Simulation summary

Ca2AlNbS6 (space group R3)
functional: PET-OMat-S (machine-learned potential)
Hill shear modulus: 22.05 GPa
VRH Young's modulus: 56.59 GPa
single-crystal elastic constant C11: 95.21 GPa
single-crystal elastic constant C12: 40.52 GPa
single-crystal elastic constant C13: 19.58 GPa
single-crystal elastic constant C33: 59.93 GPa

HfZr3Ti2N6 (space group P-3m1)
functional: SevenNet-l3i5 (machine-learned potential)
Hill shear modulus: 124.8 GPa
VRH Young's modulus: 321.6 GPa
single-crystal elastic constant C11: 412.6 GPa
single-crystal elastic constant C12: 173.8 GPa
single-crystal elastic constant C13: 183.8 GPa
single-crystal elastic constant C33: 372.6 GPa

Zn3S2Se (space group Imm2)
functional: Stillinger-Weber (force field)
Hill shear modulus: 32.44 GPa
VRH Young's modulus: 85.97 GPa
ν_VRH: 0.325
longitudinal wave velocity of the polycrystalline aggregate: 5.295 km s⁻¹
transverse elastic wave velocity in the polycrystal: 2.695 km s⁻¹
θD from elastic constants: 325.8 K

NiCo2S4 (space group C2/m)
functional: PET-OMat-S (machine-learned potential)
Hill shear modulus: 46.92 GPa
VRH Young's modulus: 123.0 GPa
ν_VRH: 0.310
longitudinal wave velocity of the polycrystalline aggregate: 5.769 km s⁻¹
transverse elastic wave velocity in the polycrystal: 3.025 km s⁻¹
θD from elastic constants: 416.9 K